hybrid DFT (HSE06) predicts that an O vacancy near the monoclinic-HfO₂(001)/amorphous-SiO₂ interface (3.4 Å into the monoclinic HfO2 from interface 1, at a site bonded to 3 Hf) (remark: one site in one model; a metastable level; a nearby site is lower; a lower state of another sort isn't counted; this method missed its lab check) has a transition level above valence band of monoclinic HfO2 (+1/0) of 4.07 eV, a transition level below conduction band of monoclinic HfO2 (+1/0) of 1.61 eV, a transition level above valence band of amorphous SiO2 (+1/0) of 4.62 eV and a transition level below conduction band of amorphous SiO2 (+1/0) of 2.85 eV.